DFT results

Q: What does revTPSS give for AlMoCoTi (space group F-43m) (remark: doubtful: the cell isn't fully relaxed)?
A: The density of states within about 0.2 eV of the Fermi energy is 1.040 states/eV per atom, the mean Fermi speed is 2.551 10⁵ m/s, the spin polarisation of the electronic states near the Fermi level is -8.74 % and the maximum atom-resolved spin moment is 1.382 μ_B.